Relaxed structures from a DFT study of Ti on Si's site at the C core of the 90° Shockley partial in SiC (F-43m)

They can include metastable forms and reference structures, such as a clean host or a free molecule. Learned potentials proposed many of the starting structures, and made any amorphous part.

The defect in the dipole's cell (C288Si287Ti), relaxed in r2SCAN:
576
Lattice="15.0888 -15.1411 0.0158 16.9147 15.1411 -0.0209 0 0 12.3218" pbc="T T T"
C 8.446 -7.865 0.012
Si 15.61 -7.253 0.005
C 15.646 -5.362 0.005
C 20.923 -5.392 0.006
Si 22.695 -4.801 0.022
Si 6.599 -4.69 0.009
Si 17.433 -4.736 0.004
C 22.743 -2.922 0.02
C 27.828 -2.904 0.016
C 6.522 -2.8 0.005
C 17.539 -2.846 0.002
Si 2.87 -2.194 0.011
Si 14.035 -2.195 0.003
C 2.611 -0.308 0.032
C 14.297 -0.313 0.004
Si 0.806 0.323 0.005
Si 6.049 0.361 0.016
C 16.283 2.212 -0.001
C 27.271 2.179 -0.001
Si 18.087 2.842 -0.004
Si 23.567 2.785 0.046
Si 12.826 2.898 0.001
C 18.158 4.733 0.001
C 23.554 4.708 0.011
C 12.869 4.764 0.006
Si 14.631 5.378 0.003
Si 19.955 5.354 0.003
Si 25.359 5.353 -0.003
C 9.339 7.238 -0.001
C 14.636 7.256 0.007
C 19.969 7.254 0.001
Si 11.102 7.851 0.021
Si 16.4 7.888 0
Si 21.756 7.893 0.003
C 16.361 9.776 -0.003
C 21.73 9.794 -0.006
Si 12.819 10.361 0.01
Si 18.125 10.41 -0.007
C 18.026 12.299 -0.014
Si 14.458 12.913 -0.013
Si 10.915 0.501 0.138
C 11.075 9.716 0.05
Si 24.503 -2.34 0.155
C 25.061 -0.545 0.481
Si 8.814 0.504 1.165
C 26.522 -0.48 1.325
C 9.41 -2.728 1.448
C 13.051 -12.929 1.544
Si 14.814 -12.293 1.549
C 14.739 -10.404 1.547
C 20.03 -10.371 1.53
Si 11.146 -9.777 1.548
Si 16.507 -9.772 1.547
C 11.14 -7.867 1.545
C 16.49 -7.886 1.545
C 21.774 -7.889 1.539
Si 18.26 -7.256 1.544
Si 12.936 -7.243 1.546
C 18.288 -5.376 1.545
C 7.55 -5.29 1.545
C 12.97 -5.345 1.547
Si 20.062 -4.766 1.547
Si 9.368 -4.654 1.507
Si 14.774 -4.726 1.546
C 20.142 -2.889 1.542
C 14.881 -2.834 1.548
Si 16.699 -2.204 1.54
Si 11.34 -2.148 1.526
C 22.181 -0.447 1.498
C 16.942 -0.318 1.528
Si 18.772 0.308 1.5
Si 30.164 0.318 1.512
C 3.259 2.228 1.533
C 13.651 2.22 1.542
C 18.972 2.198 1.528
C 8.45 2.317 1.466
Si 20.811 2.798 1.529
Si 26.294 2.795 1.538
Si 4.982 2.901 1.516
Si 10.201 2.945 1.525
Si 15.429 2.85 1.541
C 15.498 4.737 1.543
C 20.855 4.707 1.54
C 26.271 4.715 1.533
C 10.221 4.793 1.539
Si 6.697 5.397 1.508
Si 11.99 5.379 1.545
Si 17.278 5.368 1.54
C 17.291 7.26 1.541
C 22.67 7.26 1.545
Si 13.746 7.874 1.547
Si 19.072 7.891 1.539
C 13.709 9.752 1.549
C 19.039 9.788 1.535
Si 15.458 10.397 1.537
Si 20.819 10.433 1.534
C 15.363 12.284 1.524
Si 17.103 12.932 1.523
C 16.878 14.823 1.518
Si 23.545 -7.3 1.552
Si 7.547 -7.221 1.556
C 23.536 -5.453 1.562
Si 25.281 -4.838 1.63
C 3.821 -2.811 1.554
Si 21.918 -2.302 1.558
Si 26.936 -2.324 1.564
Si 5.607 -2.143 1.567
C 5.333 -0.257 1.613
C 11.759 -0.298 1.589
Si 3.477 0.343 1.563
Si 13.503 0.329 1.559
C 24.458 2.25 1.612
Si 22.66 5.338 1.557
C 11.989 7.242 1.557
C 25.236 -2.987 1.721
Ti 24.06 0.261 1.963
C 9.093 -0.275 2.893
Si 8.601 -2.101 3.021
C 29.262 -0.331 3.009
Si 21.37 0.243 3.029
Si 27.385 0.282 2.977
Si 7.579 2.944 3.014
C 7.58 4.798 3.043
C 15.713 -12.926 3.088
Si 17.464 -12.287 3.092
C 12.055 -10.413 3.086
C 17.394 -10.404 3.086
Si 13.838 -9.778 3.087
Si 19.149 -9.765 3.081
C 8.445 -7.87 3.094
C 13.825 -7.883 3.085
C 19.129 -7.894 3.083
Si 15.609 -7.256 3.085
Si 20.893 -7.283 3.082
Si 10.241 -7.22 3.082
C 15.645 -5.366 3.085
C 20.897 -5.429 3.089
C 10.258 -5.294 3.07
Si 22.661 -4.861 3.099
Si 12.083 -4.699 3.086
Si 17.431 -4.738 3.084
Si 6.651 -4.632 3.092
C 22.654 -3.041 3.105
C 17.534 -2.85 3.081
C 27.837 -2.9 3.101
C 12.166 -2.802 3.096
C 6.644 -2.666 3.091
Si 2.863 -2.197 3.087
Si 14.026 -2.189 3.091
Si 19.325 -2.231 3.078
C 2.619 -0.307 3.086
C 14.3 -0.307 3.112
C 19.557 -0.34 3.056
Si 0.818 0.324 3.069
Si 10.866 0.347 3.091
Si 16.109 0.323 3.085
C 21.688 2.144 3.085
C 11.017 2.237 3.06
C 16.291 2.212 3.078
C 27.244 2.179 3.057
C 5.822 2.35 3.068
Si 18.095 2.839 3.071
Si 29.036 2.828 3.059
Si 12.792 2.854 3.076
C 12.848 4.734 3.084
C 18.164 4.734 3.077
C 23.554 4.703 3.124
Si 25.363 5.347 3.081
Si 9.343 5.395 3.074
Si 14.62 5.363 3.082
Si 19.962 5.356 3.079
C 9.338 7.247 3.084
C 14.628 7.245 3.085
C 19.979 7.264 3.078
Si 11.106 7.843 3.101
Si 16.396 7.883 3.08
Si 21.772 7.909 3.082
C 11.087 9.695 3.128
C 16.357 9.771 3.076
C 21.761 9.833 3.074
Si 12.821 10.358 3.094
Si 18.121 10.407 3.073
C 18.021 12.297 3.063
Si 14.455 12.919 3.055
Si 6.013 0.5 3.215
Si 23.559 2.785 3.167
Si 24.328 -2.371 3.311
C 23.789 -0.604 3.92
Si 8.106 0.509 4.251
C 22.261 -0.522 4.462
C 8.439 2.318 4.55
C 13.038 -12.935 4.62
Si 14.809 -12.299 4.627
C 14.735 -10.409 4.628
C 20.029 -10.367 4.63
Si 11.152 -9.776 4.627
Si 16.504 -9.775 4.627
C 11.141 -7.868 4.621
C 16.487 -7.889 4.626
C 21.777 -7.887 4.623
Si 18.257 -7.26 4.624
Si 23.547 -7.292 4.64
Si 7.544 -7.224 4.635
Si 12.936 -7.245 4.624
C 18.282 -5.382 4.626
C 23.544 -5.44 4.649
C 7.549 -5.295 4.632
C 12.972 -5.35 4.622
Si 20.054 -4.777 4.626
Si 9.364 -4.658 4.622
Si 14.775 -4.729 4.624
C 20.12 -2.906 4.628
C 3.804 -2.83 4.622
C 14.885 -2.841 4.624
C 9.402 -2.731 4.619
Si 21.885 -2.347 4.63
Si 26.955 -2.28 4.636
Si 16.698 -2.206 4.622
Si 5.572 -2.144 4.627
C 26.72 -0.385 4.554
C 16.942 -0.32 4.62
Si 3.416 0.335 4.645
Si 13.439 0.34 4.647
Si 18.747 0.311 4.602
Si 30.147 0.312 4.569
C 3.253 2.228 4.621
C 13.639 2.221 4.621
C 18.959 2.201 4.613
Si 15.427 2.846 4.617
Si 20.79 2.81 4.615
Si 26.34 2.811 4.634
Si 4.978 2.907 4.62
Si 10.196 2.899 4.598
C 15.495 4.734 4.621
C 20.846 4.716 4.622
C 26.281 4.717 4.618
C 10.217 4.764 4.609
Si 22.65 5.348 4.646
Si 6.699 5.395 4.594
Si 11.985 5.368 4.626
Si 17.277 5.364 4.618
C 11.987 7.233 4.638
C 17.29 7.255 4.619
C 22.665 7.265 4.628
Si 13.746 7.867 4.627
Si 19.07 7.886 4.618
C 13.713 9.742 4.627
C 19.035 9.78 4.612
Si 15.458 10.397 4.615
Si 20.813 10.424 4.612
C 15.363 12.288 4.6
Si 17.105 12.932 4.6
C 16.883 14.825 4.582
Si 25.304 -4.844 4.69
Si 11.296 -2.152 4.651
C 5.16 -0.282 4.681
C 11.577 -0.268 4.694
C 24.562 2.138 4.733
C 25.288 -3.002 4.75
Si 24.978 0.241 5.004
C 7.823 -0.284 5.961
C 10.271 -5.324 6.15
Si 8.318 -2.136 6.093
C 19.619 -0.343 6.112
C 29.359 -0.338 6.125
Si 21.488 0.244 6.068
Si 27.565 0.261 6.086
C 21.69 2.148 6.138
C 5.874 2.254 6.144
Si 7.588 2.931 6.102
C 7.579 4.786 6.128
Si 9.345 5.382 6.149
C 18.026 12.299 6.144
Si 14.468 12.907 6.144
C 15.708 -12.926 6.169
Si 17.458 -12.286 6.171
C 12.054 -10.412 6.169
C 17.395 -10.399 6.168
Si 13.837 -9.777 6.169
Si 19.148 -9.746 6.163
C 8.443 -7.877 6.175
C 13.823 -7.882 6.167
C 19.137 -7.873 6.164
Si 15.608 -7.255 6.167
Si 20.907 -7.26 6.163
Si 10.241 -7.236 6.163
C 15.643 -5.364 6.167
C 20.927 -5.387 6.169
Si 22.702 -4.794 6.187
Si 6.599 -4.691 6.17
Si 12.09 -4.713 6.162
Si 17.429 -4.737 6.166
C 22.755 -2.91 6.19
C 27.844 -2.918 6.172
C 6.522 -2.801 6.166
C 12.195 -2.822 6.161
C 17.532 -2.848 6.165
Si 2.87 -2.195 6.17
Si 14.034 -2.197 6.164
Si 19.328 -2.226 6.158
C 2.612 -0.308 6.191
C 14.296 -0.314 6.165
Si 0.808 0.322 6.163
Si 16.096 0.322 6.152
Si 6.048 0.361 6.177
C 16.283 2.211 6.158
C 27.268 2.158 6.162
C 11.074 2.344 6.154
Si 18.087 2.841 6.153
Si 23.541 2.755 6.219
Si 29.044 2.832 6.153
Si 12.827 2.897 6.161
C 18.157 4.732 6.16
C 23.549 4.684 6.183
C 12.869 4.763 6.167
Si 25.352 5.335 6.161
Si 14.631 5.377 6.163
Si 19.954 5.352 6.162
C 9.341 7.235 6.16
C 14.636 7.255 6.167
C 19.967 7.252 6.16
Si 11.105 7.844 6.183
Si 16.4 7.888 6.16
Si 21.755 7.892 6.165
C 11.084 9.703 6.213
C 16.36 9.775 6.156
C 21.729 9.793 6.155
Si 12.825 10.352 6.169
Si 18.125 10.409 6.152
Si 24.525 -2.322 6.327
Si 10.916 0.5 6.299
C 25.08 -0.5 6.802
Si 8.814 0.504 7.326
C 26.601 -0.493 7.492
C 9.409 -2.73 7.609
C 8.45 2.317 7.627
C 13.054 -12.933 7.704
Si 14.815 -12.294 7.709
C 14.739 -10.405 7.708
C 20.031 -10.37 7.691
Si 11.132 -9.8 7.71
Si 16.507 -9.771 7.707
C 11.13 -7.883 7.706
C 16.491 -7.885 7.706
C 21.776 -7.887 7.7
Si 12.93 -7.251 7.708
Si 18.262 -7.253 7.705
Si 23.547 -7.3 7.712
Si 7.544 -7.226 7.717
C 23.543 -5.453 7.722
C 12.966 -5.35 7.708
C 18.291 -5.372 7.705
C 7.549 -5.293 7.706
Si 20.066 -4.758 7.707
Si 9.367 -4.657 7.668
Si 14.771 -4.729 7.708
C 20.147 -2.874 7.703
C 3.82 -2.811 7.715
C 14.877 -2.836 7.71
Si 21.923 -2.279 7.717
Si 26.965 -2.332 7.721
Si 16.693 -2.205 7.703
Si 5.607 -2.143 7.728
Si 11.339 -2.15 7.687
C 22.167 -0.388 7.658
C 16.933 -0.319 7.691
Si 3.477 0.343 7.724
Si 13.503 0.328 7.721
Si 18.756 0.309 7.665
Si 30.175 0.314 7.67
C 3.26 2.228 7.693
C 13.651 2.219 7.702
C 18.963 2.198 7.69
Si 26.269 2.731 7.708
Si 15.43 2.849 7.702
Si 20.797 2.802 7.694
Si 4.982 2.902 7.677
Si 10.202 2.944 7.686
C 15.498 4.737 7.704
C 20.849 4.708 7.701
C 26.244 4.671 7.695
C 10.222 4.791 7.7
Si 22.655 5.332 7.722
Si 6.698 5.398 7.669
Si 11.991 5.377 7.707
Si 17.277 5.367 7.701
C 11.991 7.238 7.72
C 17.29 7.259 7.701
C 22.667 7.256 7.706
Si 13.748 7.871 7.709
Si 19.071 7.891 7.7
C 13.713 9.748 7.712
C 19.038 9.788 7.696
Si 15.461 10.395 7.698
Si 20.818 10.434 7.694
C 15.368 12.281 7.686
Si 17.106 12.931 7.684
C 16.886 14.822 7.678
Si 25.292 -4.843 7.786
C 5.332 -0.257 7.774
C 11.758 -0.299 7.75
C 24.382 2.109 7.809
C 25.264 -3 7.873
Si 23.913 0.23 8.033
C 9.093 -0.276 9.054
Si 27.418 0.271 9.117
C 15.714 -12.926 9.249
C 12.053 -10.417 9.247
C 17.395 -10.403 9.247
Si 13.836 -9.779 9.247
Si 19.15 -9.763 9.242
C 13.824 -7.884 9.246
C 19.132 -7.891 9.244
Si 15.609 -7.255 9.246
Si 20.895 -7.279 9.242
Si 10.237 -7.225 9.242
C 15.646 -5.366 9.245
C 20.902 -5.422 9.247
C 10.257 -5.298 9.23
Si 12.081 -4.701 9.247
Si 17.431 -4.736 9.245
C 17.534 -2.849 9.242
Si 2.863 -2.197 9.25
Si 19.325 -2.227 9.24
Si 8.601 -2.101 9.181
C 2.619 -0.306 9.249
C 19.548 -0.338 9.22
C 29.285 -0.333 9.171
Si 0.818 0.323 9.232
Si 21.343 0.264 9.187
C 11.017 2.236 9.221
C 16.289 2.212 9.241
C 27.249 2.17 9.218
C 5.822 2.35 9.229
Si 18.091 2.84 9.236
Si 29.035 2.825 9.217
Si 7.579 2.944 9.175
Si 12.793 2.854 9.238
C 12.849 4.734 9.246
C 18.162 4.735 9.239
C 7.581 4.798 9.203
Si 25.353 5.335 9.242
Si 9.344 5.395 9.235
Si 14.62 5.363 9.244
Si 19.959 5.357 9.242
C 9.339 7.247 9.244
C 14.629 7.245 9.248
C 19.978 7.265 9.239
Si 16.396 7.883 9.242
Si 21.77 7.911 9.241
C 16.357 9.771 9.239
C 21.76 9.834 9.233
Si 18.121 10.407 9.235
C 18.021 12.297 9.226
Si 14.463 12.918 9.218
Si 17.464 -12.287 9.253
C 8.442 -7.877 9.254
Si 22.668 -4.853 9.254
Si 6.651 -4.632 9.252
C 22.674 -3.027 9.25
C 27.847 -2.904 9.268
C 12.164 -2.803 9.257
C 6.644 -2.666 9.251
Si 14.024 -2.19 9.253
C 14.298 -0.307 9.274
Si 10.866 0.347 9.253
Si 16.106 0.323 9.25
C 21.663 2.155 9.256
Si 23.534 2.765 9.335
C 23.547 4.689 9.282
Si 11.108 7.842 9.263
C 11.091 9.694 9.29
Si 12.825 10.357 9.258
Si 24.355 -2.357 9.42
Si 6.012 0.5 9.376
C 23.843 -0.521 9.873
Si 8.106 0.51 10.411
C 22.311 -0.511 10.569
C 26.746 -0.369 10.695
Si 30.145 0.313 10.735
C 8.439 2.319 10.71
C 16.881 14.826 10.748
C 13.039 -12.934 10.781
Si 14.809 -12.299 10.787
C 14.736 -10.408 10.788
C 20.029 -10.367 10.791
Si 11.153 -9.773 10.787
Si 16.505 -9.774 10.787
C 11.142 -7.866 10.782
C 16.489 -7.888 10.786
C 21.777 -7.886 10.782
Si 18.259 -7.257 10.784
Si 23.547 -7.291 10.799
Si 7.544 -7.222 10.793
Si 12.938 -7.244 10.785
C 18.286 -5.378 10.785
C 23.543 -5.438 10.806
C 7.549 -5.294 10.791
C 12.973 -5.348 10.782
Si 20.059 -4.772 10.785
Si 25.298 -4.833 10.841
Si 9.364 -4.657 10.782
Si 14.776 -4.728 10.785
C 20.133 -2.898 10.782
C 3.804 -2.83 10.784
C 14.886 -2.84 10.786
C 9.402 -2.731 10.78
Si 21.904 -2.339 10.772
Si 26.95 -2.268 10.792
Si 11.296 -2.151 10.812
Si 16.7 -2.205 10.784
Si 5.572 -2.143 10.788
C 5.16 -0.282 10.843
C 16.943 -0.319 10.785
Si 3.415 0.335 10.807
Si 13.439 0.34 10.81
Si 18.749 0.313 10.769
C 3.253 2.228 10.782
C 13.639 2.221 10.783
C 18.956 2.204 10.78
Si 15.427 2.847 10.78
Si 20.785 2.815 10.785
Si 26.344 2.818 10.787
Si 4.978 2.907 10.781
Si 10.196 2.899 10.759
C 15.495 4.735 10.783
C 20.845 4.719 10.787
C 26.283 4.722 10.777
C 10.217 4.765 10.771
Si 6.699 5.396 10.754
Si 11.985 5.369 10.788
Si 17.277 5.365 10.781
Si 22.649 5.354 10.8
C 11.986 7.235 10.801
C 17.29 7.256 10.781
C 22.664 7.269 10.785
Si 13.746 7.869 10.791
Si 19.07 7.887 10.78
C 13.712 9.745 10.794
C 19.035 9.781 10.774
Si 15.458 10.398 10.779
Si 20.813 10.424 10.773
C 15.362 12.289 10.768
Si 17.104 12.933 10.765
C 25.272 -2.985 10.892
C 11.577 -0.268 10.856
C 24.566 2.149 10.879
Si 24.993 0.265 11.062
C 7.824 -0.283 12.122
Si 21.543 0.243 12.224
Si 27.544 0.284 12.246
C 15.707 -12.926 12.331
Si 17.457 -12.286 12.333
C 12.06 -10.404 12.329
C 17.394 -10.399 12.329
Si 13.841 -9.773 12.329
Si 19.148 -9.746 12.324
C 13.826 -7.878 12.327
C 19.135 -7.874 12.325
Si 20.905 -7.262 12.323
Si 10.245 -7.229 12.323
C 10.273 -5.319 12.31
Si 12.092 -4.71 12.322
C 12.196 -2.82 12.322
Si 19.339 -2.226 12.318
Si 8.318 -2.135 12.253
C 19.645 -0.341 12.267
C 29.339 -0.332 12.294
Si 16.098 0.323 12.315
C 21.712 2.151 12.3
C 5.874 2.255 12.305
C 11.073 2.345 12.315
Si 29.049 2.841 12.311
Si 7.588 2.931 12.263
C 7.579 4.786 12.289
Si 9.345 5.383 12.309
